First-principles data

CdSn5Se6 (C2/m), neutral tin-on-selenium antisite (site 2 of 2), 36-atom host supercell, chemical potentials taken from the elemental phases; r2SCAN+rVV10; formation energy E_f: 1.75 eV
Y6SiAs2Se3 (C2/m), neutral vacant arsenic site, 36-atom host supercell, chemical potentials taken from the elemental phases; PBEsol; formation energy E_f: 3.72 eV
Mg2Pt5Sb (Pbam), neutral vacant magnesium site, 32-atom host supercell, chemical potentials taken from the elemental phases; r2SCAN; formation energy E_f: 2.07 eV
K3Pt2O4 (Cmcm), neutral K vacancy (6-fold site), 36-atom cell, from the pure elements; BEEF-vdW (remark: doubtful: it includes the strain energy of another functional's geometry); formation energy E_f: 2.39 eV
InGa7P2As6 (P1), neutral vacant arsenic site (site 1 of 6), 32-atom host supercell, chemical potentials taken from the elemental phases; HSE06 (remark: doubtful: it includes the strain energy of another functional's geometry); formation energy E_f: 2.94 eV
Sc2HfPd3Ge3 (Amm2), neutral germanium-on-scandium antisite, 36-atom host supercell, chemical potentials taken from the elemental phases; BLYP (remark: doubtful: it includes the strain energy of another functional's geometry); formation energy E_f: 3.33 eV
HfZrNbS6, neutral Nb-on-Zr antisite in a sheet, 36-atom cell, from the pure elements; MACE-MPA-0 (machine-learned potential); formation energy E_f: 1.70 eV
SnZr2MoS8 (C2/m), neutral tin-on-sulfur antisite (next to 1 Sn and 2 Zr), 24-atom host supercell, chemical potentials taken from the elemental phases; PBEsol; formation energy E_f: 0.51 eV